Calculated properties

cubic MoNi$_{3}$ (Pm$\bar{3}$n)
functional: HSE06 hybrid DFT
remark: doubtful: it includes the strain energy of another functional's geometry
ΔE (vs. I4/mmm phase): -14.71 meV atom⁻¹